r2SCAN meta-GGA gives Y3RhIr2Al2Sn [Amm2] an ε2 at 3 eV excluding the intraband (Drude) term of 16 and an ε2 at 5 eV excluding the intraband (Drude) term of 8.6.

r2SCAN meta-GGA gives Y4AuO7 [C2/m, No. 12] an unscreened plasma energy of the conduction electrons of 2.26 eV, a minimum unscreened plasma energy over polarizations of 0.01 eV, an energy of the lowest-lying plasmon of 1.70 eV, an interband transition threshold of 2.66 eV, a spectral width of the transmission window above the plasmon of 0.96 eV and an absorptance averaged over the solar spectrum in the opaque limit of 75 %.

r2SCAN meta-GGA gives Tl2CaP4O12 [I-4, No. 82] a non-SOC r2SCAN band gap of 4.91 eV.

r2SCAN+rVV10 shifted to the HSE06 gap predicts that CH3N5OZn [Pbcm, No. 57] has a direct absorption onset at α = 1 μm⁻¹ of 5.01 eV, a theoretical E_onset − Eg of 0.12 eV, a direct absorption onset at α = 10 μm⁻¹ of 5.30 eV, an α_direct at λ = 589 nm of 0.00 per μm and an ideal PCE at 0.5 μm absorber thickness (direct transitions only) of 0.0 %.

r2SCAN meta-GGA gives BaAgPdF6 [P1] an AFM ordering temperature (TN) of 3.3 K, a mean-field transition temperature TMF of 5.2 K, a Curie-Weiss temperature θCW of -4.9 K, a magnon band width of 2.8 meV, a speed of the fastest magnons of 2.1 km s⁻¹ and a smallest spin wave velocity of 0.44 km s⁻¹.

r2SCAN meta-GGA predicts that 6H-perovskite Ba3InRu2O9 has an average Bader volume per Ba atom of 22.2 Å3, an average Bader volume per In atom of 10.8 Å3, an average Bader volume per Ru atom of 9.9 Å3 and an average Bader volume per O atom of 12.7 Å3.

r2SCAN with spin–orbit coupling gives CsTlSeO3 [P-3m1, No. 164] a spin-splitting energy ΔE (VB) of 0.00 meV, a valence-band linear Rashba/Dresselhaus spin-splitting coefficient of 0.00 eV Å, a conduction-band spin splitting of 0.00 meV and a coefficient α of the linear-in-k spin splitting in the conduction band of 0.00 eV Å.

r2SCAN+U shifted to the HSE06 gap predicts that CaCrF5 [C2/c, No. 15] has a nc(589 nm) of 1.46, a refractive index n along [010] at λ = 589 nm of 1.48 and a n(589 nm) for E ⊥ bc of 1.50.

r2SCAN meta-GGA gives MgPdAuZn [Pmmm, No. 47] a Pd NQCC (absolute value) of 42.6 MHz, a highest nuclear quadrupole resonance frequency of palladium of 11.3 MHz, a zinc electric field gradient (Vzz) of 0.68 ×10²¹ V/m², a quadrupole asymmetry parameter for zinc of 0.85, a Zn NQCC (absolute value) of 1.99 MHz and a highest nuclear quadrupole resonance frequency of zinc of 0.540 MHz.

r2SCAN meta-GGA predicts that Ag5Au3S4 [P1] has a ΔE(VB1–VB2) of 0.58 eV.

r2SCAN+U shifted to the HSE06 gap gives K3MnO4 [P213, No. 198] a refractive index in the long-wavelength limit of 1.75, an optical permittivity ε_opt of 3.06, a n(589 nm) of 1.79, a νd of 23, a direct absorption onset at α = 1 μm⁻¹ of 3.79 eV and a theoretical E_onset − Eg of 0.06 eV.

r2SCAN+rVV10 predicts that ScPuBr4 [P-1] has a me* of 1.40 m0.